Calculated properties

Calculations on one impact of a neutral 6.8 eV Xe atom on clean Pt(111) (angle to normal: 30°, impact parameters: 1.24 Å and 1.32 Å (two top-layer Pt atoms), slab temperature: 0 K, time: at max. force on projectile) with r2SCAN molecular dynamics (remark: one trajectory, not a mean) yield a force on the incident particle of 14.3 eV/Å, a distance r from the incident particle to the nearest Pt atom of 2.11 angstrom, a projectile depth d below the host's uppermost atom (d < 0 above it) of -1.99 angstrom and a kinetic energy (KE) of the impinging particle of 2.61 eV. Calculations on one impact of a neutral 15 eV He atom on clean W(100) (incident along the normal, on a line that passes 1.18 Å from W at the top and 1.79 Å from W at the top, slab at 0 K, at the moment of the greatest force on the projectile) with r2SCAN molecular dynamics (remark: one trajectory, not a mean) yield a force on the incident particle of 18.6 eV/Å, a distance r from the incident particle to the nearest W atom of 1.35 angstrom, a projectile depth d below the host's uppermost atom (d < 0 above it) of -0.56 angstrom and a kinetic energy (KE) of the impinging particle of 8.63 eV. Calculations on one impact of a neutral 25 eV Ar atom on bare Si(100), with buckled dimers (p(2×2)) (incident along the normal, on a line that passes 1.31 Å from Si 0.7 Å below the top and 0.90 Å from Si 1.4 Å below the top, slab at 0 K, at the moment of the greatest force on the projectile) with r2SCAN molecular dynamics (remark: one trajectory, not a mean) yield a force on the incident particle of 19.8 eV/Å, a distance r from the incident particle to the nearest Si atom of 1.71 angstrom, a projectile depth d below the host's uppermost atom (d < 0 above it) of -0.11 angstrom and a kinetic energy (KE) of the impinging particle of 12.21 eV.